Q: What does DFT (PBE) give for orthorhombic Al$_{2}$HfMgO$_{6}$ in Pmma (ordering with Pmma symmetry, 33% of pairs unlike)?
A: The volume is 9.7 Å^3/atom.

Task: estimate the GFN1-xTB (tight binding) result for trigonal C$_{6}$Si$_{5}$Ti in P3m1.
Answer: calculated bandgap energy 0.44 eV

Task: estimate the DFT-LDA result for RhCo in R-3m (at 1.5 GPa) (remark: doubtful).
Answer: volume 11.7 Å^3/atom

Task: estimate the optB88-vdW result for cubic Cu$_{2}$NiSb in Fm$\bar{3}$m.
Answer: density of states within about 0.2 eV of the Fermi energy 0.386 states/eV per atom and Fermi velocity averaged over the Fermi surface 6.037 10⁵ m/s